Simulation summary

| Compound | Symmetry | Functional | Remark | v_L (polycrystal) [km s⁻¹] | S-wave velocity of the polycrystalline material [km s⁻¹] | Debye temperature from elastic constants [K] |
|---|---|---|---|---|---|---|
| In2AlGaS4 | C2 | DFT-PBEsol | - | 3.054 | 1.620 | 189.0 |
| Pd2NiF8 | C2/m | DFT-PBEsol | not the ground state | 4.438 | 2.268 | 329.8 |
| MgCdSc3Ag | I4/mmm | DFT-PBEsol | - | 4.877 | 2.704 | 325.8 |
| FeNi4Al | C2/m | DFT-PBEsol | - | 6.248 | 3.269 | 491.0 |
| Cr2Rh3Pt4 | C2/m | DFT-PBEsol | not the ground state | 5.237 | 2.975 | 410.4 |
| V3MoB4 | Pm | DFT-PBEsol | - | 9.651 | 5.973 | 935.1 |
| In2Al3GaAs4Sb2 | P1 | DFT (r2SCAN) | - | 4.770 | 2.714 | 300.9 |
| Rh4Ni2In2BC | I4/mmm | DFT-PBEsol | - | 5.580 | 2.659 | 380.3 |
| BaEu3H4Cl4 | I4mm | DFT-PBEsol | - | 3.763 | 2.147 | 267.6 |
| SrCaAuO2Cl | P2/m | DFT-PBEsol | - | 3.964 | 1.939 | 238.7 |
| Ti3Au3Zn3Al2Ga | P-1 | DFT-PBEsol | - | 4.812 | 2.584 | 345.7 |
| Ni6In2N | Fm-3m | SevenNet-0 (machine-learned potential) | - | 5.203 | 2.162 | 316.5 |
| YSc3Si6Ge6 | Cm | DFT-PBEsol | - | 6.002 | 3.569 | 452.2 |
| MoNi4 | C2/m | DFT-PBEsol | - | 5.830 | 2.773 | 410.9 |
| TaNb5W4Mo4 | Amm2 | DFT-PBEsol | - | 5.453 | 2.794 | 367.7 |
| BeSe2 | Pa-3 | DFT-PBEsol | - | 5.241 | 3.123 | 401.9 |
| La2Zn6SiGe | Amm2 | DFT-PBEsol | - | 4.841 | 2.864 | 357.5 |
| Li2AlPt3Pd6 | C2/m | DFT-PBEsol | - | 4.573 | 2.212 | 306.5 |
| TiMnIrZn | F-43m | MACE-MPA-0 (machine-learned potential) | - | 4.882 | 2.374 | 327.7 |
| In6NSbP2As2 | Cm | PET-MAD-S 1.6 (machine-learned potential) | - | 4.194 | 2.201 | 247.6 |
| TaNb3Ru12 | Im-3m | hybrid DFT (HSE06) | - | 6.423 | 3.467 | 475.2 |
| Ta6MoW4Co | Imm2 | DFT-PBEsol | - | 4.824 | 2.490 | 328.8 |
| Ta6Mo2W3Co | Immm | DFT-PBEsol | - | 4.909 | 2.540 | 335.6 |
| V12MoWMn2 | I4/mmm | DFT-PBEsol | - | 5.932 | 2.368 | 341.2 |